Simulation summary

low-density a-InGaZnO4 (ρ = 5.53 g/cm³), O atom (bonded to 2 In and 1 Zn at 1.86 to 2.15 Å), defect-free, quenched sample 5 by r²SCAN (remark: such values missed their lab check; a learned potential made the glass) → ¹⁷O quadrupole coupling constant (C_Q) 4.85 MHz, asymmetry parameter η of the electric field gradient tensor 0.06